Calculated properties

Crystal & Symmetry & System & Method & Remark & Result \\
\hline
La_i in amorphous TiSi & - & relaxation started from the biggest holes in the network, averaged over sites & r2SCAN & not checked against measurements; a learned potential made the glass & solution energy with respect to elemental bulk La 0.97 eV \\
Ta$_4$N$_5$ & I4/m & substitutional Ca impurity at the Ta site, rich limits from the elemental reference phases or the onset of spontaneous vacancy formation, neglecting secondary compound phases & optB86b-vdW on r²SCAN geometries & not checked against measurements & heat of solution of bulk calcium at the Ta-rich limit 0.62 eV; heat of solution of bulk calcium at the N-rich limit -1.93 eV \\
single Ti atom inserted into an amorphous SiCN:H network with 39 at.% H & - & charge state +1, E$_F$ at midgap, averaged over the lowest-energy site of each cell & HSE06 on r²SCAN geometries & not checked against measurements; the glass is a bond-switching model & formation energy with μ_Ti set to the energy of an isolated Ti atom -3.87 eV \\
Ta2AlC & P63/mmc & interstitial Cl, most stable site, Cl next to 2 Ta and 3 Al, Cl taken from Cl2 gas & r²SCAN+rVV10 on rescaled r²SCAN geometries & not checked against measurements & dissolution energy neglecting zero-point vibrations 1.96 eV; zero-point-corrected dissolution energy (zero-point term from r²SCAN) 2.00 eV \\